DFT results

formula & system & method & remark & transition level above valence band of 4H-SiC (+2/0) [eV] \\
\hline
oxygen vacancy near the interface of nitridation-treated SiO₂ on the polar surfaces of 4H-SiC & 5.4 Å into the amorphous SiO2 from interface 2, the C face, (000-1), of 4H-SiC against nitrided SiO2, at a site bonded to 2 Si & TASK & one site in one model; a lower state of another sort isn't counted; not converged with the cell's size; the same calculation in HSE06 missed its lab check & 0.19 \\